First-principles data

According to PBEsol, a (110) film of Al2Cu (about 8 Å thick, with Ru for the outermost Al) has a WF of 4.93 eV.

According to HSE06, a neutral In-site vacancy (site 2 of 2) in indium gallium aluminum nitride In₂GaAl₃N₆ (#156) (supercell size: 36 atoms) has a total magnetization of the cell of 3 μB and a maximum atom-resolved spin moment of 0.536 μB.

According to r2SCAN, ordered Ti₀.₅Zr₀.₅O₂ (#119) has an average volume per atom of 12.9 Å³ per atom.

According to PBEsol, a (101̄0) slab of CrFe₂ intermetallic (roughly 10 Å in thickness, corresponding to a {211} face of the cubic parent) has a unit cell dimension a of 2.401 angstrom, a unit-cell parameter b of 3.958 angstrom, a mean distance to the closest neighbouring atom of 2.360 angstrom and a thickness excluding van der Waals radii of 8.962 angstrom.